Within MACE-MPA-0 (machine-learned potential), hexagonal diamond Si (space group P63/mmc) is found to have an elastic constant C44 of 43.54 GPa. Within MACE-MPA-0 (machine-learned potential), In3Sn (space group Cm) (remark: doubtful: it relaxed to a cell whose proportions differ from the given one's by over 8%) is found to have a Voigt–Reuss–Hill shear modulus of 4.86 GPa and a VRH Young's modulus of 13.87 GPa. Within PBEsol+D3(BJ)-ATM, WMoS2Se2 (space group P-6m2) (-1% (0001) biaxial strain) is found to have a mean atomic volume of 17.4 Å³ per atom. ScIn3O6 (space group Cm) was studied in PBEsol, where its harmonic average of the effective mass of holes over crystal directions equals 2.253 mₑ. HfZrMo2O8 (space group P2/m) was studied in PBE, where its net spin moment equals 0.33 μB/atom. Within PBEsol, Ti6AlInC2 (space group Pmma) (+1.5% (100) biaxial strain) is found to have a mean density of states in a window of roughly ±0.4 eV centred on E_F of 0.696 states/eV per atom, an E_strained − E_unstrained of 5.498 meV atom⁻¹ and an average in-plane normal stress (+ tensile, − compressive) of 4.830 GPa. Within r²SCAN, a nanosheet of Hf2TiSe6 (uniaxial strain of +2% parallel to the shortest primitive vector) is found to have an in-plane strain perpendicular to the loading direction of -0.388 %. Within GW (G₀W₀@PBE), In2AlAs3 (space group I-4m2) is found to have a computed energy band gap of 0.94 eV. Within PET-OMat-S (machine-learned potential), InGaAl2P4 (space group Cm) (-4.5% (001) biaxial strain) is found to have an E_strained − E_unstrained of 39.38 meV atom⁻¹ and an average in-plane normal stress (+ tensile, − compressive) of -6.576 GPa. Within PBE, ScAuAl (space group F-43m) is found to have a computed energy band gap of 0.00 eV. CdIn2SnO6 (space group P-3m1) was studied in MACE-MPA-0+D3(BJ) (machine-learned potential), where its incompressibility equals 147 GPa. CaWO4 (space group I41/a) (-3% biaxial strain in the (001) plane) was studied in PBE, where its out-of-plane strain ε_⊥ for the (001) orientation equals 2.552 %. alpha-NaOH (space group Cmcm) was studied in PBE, where its maximum first-shell bond length around sodium equals 2.446 Å. CoNiAl2 (space group Pmm2) (-0.5% uniaxial strain along [001]) was studied in PET-MAD-S 1.6 (machine-learned potential), where its mean atomic volume equals 12.0 Å³ per atom. Within PET-OMat-S (machine-learned potential), RuCoPtNi (space group Pmmm) is found to have a Voigt–Reuss–Hill shear modulus of 102.5 GPa, a VRH Young's modulus of 264.3 GPa, a Poisson's ratio (Hill) of 0.289, a polycrystalline P-wave velocity of 5.088 km/s, a polycrystalline transverse sound velocity of 2.771 km/s and a Debye temperature from elastic constants of 392.7 K. CdSnO2Se (space group P4/mmm) was studied in PET-OMat-S (machine-learned potential), where its elastic constant C44 equals 19.25 GPa, its Poisson's ratio (Hill) equals 0.281, its polycrystalline P-wave velocity equals 4.678 km/s, its polycrystalline transverse sound velocity equals 2.583 km/s and its Debye temperature from elastic constants equals 325.2 K.